First-principles data

Q: What does r2SCAN meta-GGA give for the point defect V_Cu (q = 0) in monoclinic Na2Cu2TeO6 in #12 (33-atom simulation cell)?
A: The net spin magnetization integrated over the cell is 1 Bohr magnetons and the max. atomic spin moment m_s is 0.659 Bohr magnetons.

Q: What does GGA-PBEsol give for the point defect Cu_i (q = 0) in orthorhombic Na2MnCl4 (sodium manganese chloride) in #55 (28-atom simulation cell)?
A: The net spin magnetization integrated over the cell is 19 Bohr magnetons and the max. atomic spin moment m_s is 4.175 Bohr magnetons.

Q: What does GGA-PBE give for the point defect Ge_i (q = 0) in tetragonal Ca2Ge (calcium germanide) in #139 ((001)-oriented, in-plane biaxial strain of +1.5%, supercell size 24 atoms) (remark: doubtful)?
A: The net spin magnetization integrated over the cell is 0.345 Bohr magnetons and the max. atomic spin moment m_s is 0.068 Bohr magnetons.

Q: What does LDA+U give for the point defect As_Se (site 3 of 3) in trigonal TiSn2Se6 (titanium tin selenide) in #164 (1-in-24 replacement) (remark: doubtful: the moment doesn't fit the electron count, so bands are partly filled on this k-mesh)?
A: The net spin magnetization integrated over the cell is 0.782 Bohr magnetons and the max. atomic spin moment m_s is 0.142 Bohr magnetons.

Task: estimate the mBJ result for the point defect Mn_Fe in epsilon-FeSi (doped with 6.25% manganese) (remark: doubtful: the moment doesn't fit the electron count, so bands are partly filled on this k-mesh).
Answer: net spin magnetization integrated over the cell 15.71 Bohr magnetons and max. atomic spin moment m_s 2.240 Bohr magnetons

Task: estimate the GGA-PBE result for C substituting for N in Mg4TiN4 in P-43m (12.5% C).
Answer: net spin magnetization integrated over the cell 1 Bohr magnetons and max. atomic spin moment m_s 0.328 Bohr magnetons

Task: estimate the DFT-LDA result for Cl substituting for S (next to 3 Mo) in WMoS2Te2 in P3m1 (1 in 8) (remark: doubtful).
Answer: net spin magnetization integrated over the cell 0.008 Bohr magnetons and max. atomic spin moment m_s 0.003 Bohr magnetons

Q: What does GGA-PBEsol give for a neutral Zn vacancy in MgZnO2 in Pmn21 (under +0.8% of biaxial strain in the (001) plane ({0001} on the underlying hexagonal axes), 32-atom cell)?
A: The net spin magnetization integrated over the cell is 2 Bohr magnetons and the max. atomic spin moment m_s is 0.283 Bohr magnetons.

Q: What does WC give for the point defect Mo_i (q = 0) in hexagonal ordered Mo0.5W0.5S2 in #187 ((0001)-oriented, in-plane biaxial strain of -1%, supercell size 24 atoms) (remark: doubtful)?
A: The net spin magnetization integrated over the cell is 0.327 Bohr magnetons and the max. atomic spin moment m_s is 0.126 Bohr magnetons.

Task: estimate the GGA-PBE result for the point defect Ti_Al (site 1 of 2) in rhombohedral ScInAl2O6 (scandium indium aluminum oxide) in #146 (1-in-8 replacement) (remark: doubtful).
Answer: net spin magnetization integrated over the cell 0.926 Bohr magnetons

Q: What does PBE+D3 give for the point defect V_Ga (q = 0) (site 1 of 4) in trigonal InGa2As3 (indium gallium arsenide) in #156 (36-atom simulation cell) (remark: doubtful: the moment doesn't fit the electron count, so bands are partly filled on this k-mesh)?
A: The net spin magnetization integrated over the cell is 1.973 Bohr magnetons and the max. atomic spin moment m_s is 0.384 Bohr magnetons.

Q: What does r2SCAN+D4 give for the point defect As_Al (q = 0) (site 6 of 6) in trigonal ordered AlAs0.5Sb0.5 in #156 (48-atom simulation cell)?
A: The net spin magnetization integrated over the cell is 0.001 Bohr magnetons and the max. atomic spin moment m_s is 0.000 Bohr magnetons.